TaNbCN (Amm2, orthorhombic), Amm2 symmetry before relaxation
functional: DFT-PBEsol
energy difference ΔE with respect to the Pm phase: 5.65 meV atom⁻¹